{"formula": "ScAs on AlGaAs2(001)", "xc": "r2SCAN with HSE06 band edges", "remark": "this method failed a lab check: a barrier's change between two contacts on one III–V crystal; this method failed a lab check: a barrier's change between two nitrides or other such compounds on Si or Ge", "electron barrier height [eV]": 1.32, "hole barrier height [eV]": 0.42}
{"formula": "cubic FeRh (100)/rutile-type CoF2 (110) interface", "xc": "r2SCAN+rVV10", "closest atomic contact across the interface [Å]": 1.96, "dipole-induced potential shift at the interface [eV]": -1.75}
{"formula": "vertical HfNCl/MoS2 heterostructure of monolayers", "xc": "r2SCAN+rVV10 with HSE06 band edges", "conduction band offset of the top layer with respect to the bottom layer [eV]": 0.074}
{"formula": "crystalline MoTaN2 gate electrode on amorphous HfO2, interfacial oxygen 4.5 nm⁻²", "xc": "r²SCAN", "remark": "a learned potential made the glass", "workfunction of the detached gate metal [eV]": 5.933}
{"formula": "interface between ErSi and CdTe (001)", "xc": "r2SCAN with HSE06 band edges", "remark": "this method failed a lab check: a barrier's change between two contacts on one III–V crystal; this method failed a lab check: a barrier's change between two nitrides or other such compounds on Si or Ge; 4f levels left out", "electron barrier height [eV]": 0.17, "hole barrier height [eV]": 1.07}
{"formula": "amorphous Hf0.9In0.1O1.95 in contact with Si", "xc": "r²SCAN", "remark": "a learned potential made the glass; this method failed its lab check", "density ρ of the insulating film [g cm⁻³]": 8.815, "electronic dielectric constant of the gate insulator": 4.135}
{"formula": "La (111)/HfC (001) interface", "xc": "r2SCAN+rVV10", "separation work [J/m2]": 2.13, "metal–substrate work of adhesion W_a (not exceeding 2σ_metal) [J/m2]": 1.70, "angle of contact [deg]": 0, "metal–substrate distance [Å]": 2.55}
{"formula": "interface between MoB and Ga2AsP (001)", "xc": "r2SCAN with HSE06 band edges", "remark": "this method failed its lab check", "electron barrier height [eV]": 1.10, "hole barrier height [eV]": 0.70}